* 4H-SiC (P63mc), Te on C's site, 4H polytype, quasi-cubic (k) C site, charge +2: HSE06 (partly with r2SCAN force constants) + T-matrix (remark: not checked against measurements; the defect's scattering is probably a little low; a weak resonance can come from the cell's size; from a small supercell, whose images affect the defect strongly) resonance frequency for phonon scattering 3.6 THz
* beta-Si3N4 (P63/m), B on N's site, 2c (on the threefold axis) N site, neutral, B relaxed off the site: HSE06 (partly with r2SCAN force constants) + T-matrix (remark: not checked against measurements; this method makes the pure crystal's conductivity far too high) resonance frequency for phonon scattering 5.4 THz
* wurtzite AlN (P6_3mc), vacancy on the Al sublattice, net charge -3 e: HSE06 (partly with r2SCAN force constants) + T-matrix (remark: not checked against measurements; the defect's scattering is probably a little low; a weak resonance can come from the cell's size; a lower structure may have been missed; this charge state may not be the stable one) resonance frequency for phonon scattering 3.6 THz
* zinc blende GaAs (F-43m), P_Ga center, net charge +2 e: PBEsol (partly with r2SCAN force constants) + T-matrix (remark: not checked against measurements; the defect's scattering is probably a little low; a weak resonance can come from the cell's size) resonance frequency for phonon scattering 3.2 THz
* C (Fd-3m), Ce on C's site, charge +2: PBEsol (partly with r2SCAN force constants) + T-matrix (remark: not checked against measurements; from a small supercell, whose images affect the defect strongly) resonance frequency for phonon scattering 4.9 THz
* c-BN, Mg_B center, net charge: +1, number of unpaired electrons: 2: HSE06 (partly with r2SCAN force constants) + T-matrix (remark: not checked against measurements; the defect's scattering is probably a little low; a weak resonance can come from the cell's size; leaves out scattering by the defect's spin or reorientation; rough, as its spin state depends on the k-points) resonance frequency for phonon scattering 8.1 THz
* diamond cubic Si (Fd-3m), In_Si center, net charge -1 e: HSE06 (partly with r2SCAN force constants) + T-matrix (remark: not checked against measurements) resonance frequency for phonon scattering 2.4 THz
* cubic InAs (F-43m), vacancy on the In sublattice, net charge -3 e: r2SCAN + T-matrix (remark: not checked against measurements; the defect's scattering is probably a little low; a weak resonance can come from the cell's size; the host's gap nearly or wholly closes in this functional; a lower structure may have been missed; this charge state may not be the stable one) resonance frequency for phonon scattering 2.4 THz